Calculated properties

Compound & Space group & Method & Volume [Å³/atom] \\
\hline
Ta3As2 & P4/m & SevenNet-l3i5 (machine-learned potential) & 17.4 \\
LuSbO3 & R3m & GGA-PBEsol & 16.5 \\
RbCuSi2 & P4_2/mmc, No. 131 & AM05 & 43.4 \\
MgScInSiO6 & R3, No. 146 & HSE & 10.2 \\